hybrid DFT (HSE06) gives F on O's site in amorphous InGaZnO4 (at an O site originally bonded to Ga at 1.84 Å, Zn at 1.96 Å, In at 2.19 Å) (remark: a learned potential made the glass; not checked against measurements; one site in one model) an E_c − ε(-1/+1) of -1.28 eV.